Calculated properties

compound	symmetry	case	method	result	measured
LaMg2Ag4	#139	V_La⁰	r2SCAN	change in net spin moment caused by a single vacancy 0.00 μ_B	-
TiAl3-type TaPd3 (111) surface	-	-	LDA	specific surface energy 2.57 J/m^2	-
In6WO12	R-3	-	r2SCAN	rigidity modulus 70 GPa; elastic modulus (E) 184 GPa	-
ZrMoN	#129	N_i	r2SCAN	Eb of one added N atom 0.54 eV; volume occupied by a single inserted N atom 5.4 Å^3; change in the cell's net magnetic moment due to a single nitrogen interstitial 0.00 μ_B	-
Tl2WO4	P-3m1	-	HSE06	calculated minimum vertical gap between the valence and conduction bands 4.64 eV; calculated Eg (with SOC) 4.24 eV; density 7.36 g cm⁻³; signed distance to the hull of all other phases (positive above) 8 meV atom⁻¹	Tl2WO4 (hexagonal): density = 7.854 g/cm³
Zn2AlO2N	Cmc21	carriers: holes	HSE06 with spin-orbit coupling where it matters, at 300 K	m*_DOS,h (HSE06) 2.32 m₀	-
MgInAlTe4	#82	-	HSE06	calculated minimum vertical gap between the valence and conduction bands 2.38 eV; calculated Eg (with SOC) 1.90 eV	-
Ba3Pd2Zn3	Cmcm	-	r2SCAN	rigidity modulus 12 GPa; elastic modulus (E) 32 GPa	-
Pd8Si	#139	-	r2SCAN	V/N 14.5 Å³/atom	-
MgCd2Se2S	#44	-	HSE06	calculated minimum vertical gap between the valence and conduction bands 2.24 eV; calculated Eg (with SOC) 2.17 eV	-
silver(II) nitrate (Ag(NO3)2)	#15	double counting: following, kelvin: 600	r2SCAN+DMFT at 600 K	smaller of the magnetic-ion shares of the valence and conduction band edge states in DMFT, taken as 0 when no gap exists or a wide band sets it 44 %	-
ZrAsTe	#71	pair: As Te	PET-MAD, in a cluster expansion on structures that the potential relaxed and DFT didn't	order–disorder Tc (MLIP cluster expansion) 3290 K; antisite fraction at 1000 K from an MLIP-based cluster expansion 0.5 %; ordering energy from an MLIP-based cluster expansion 132 meV atom⁻¹	-